Calculations on an O atom (bonded to 2 In and 2 Ga; 3.82 Å from the defect) at interstitial H (charge -1; as a hydroxyl; nearest metals In at 2.6 Å, In at 2.7 Å, Ga at 2.8 Å, In at 2.8 Å and In at 3.0 Å) in a-InGaZnO4 (cooling rate 270 K/ps) with HSE06 on r2SCAN geometries (remark: such values missed their lab check; a learned potential made the glass; metals trap two of the electrons, and in HSE06 such forms are almost never as stable as charge +1; includes a lasting rearrangement of the glass) yield a ¹⁷O NMR quadrupolar coupling parameter C_Q of 3.49 MHz.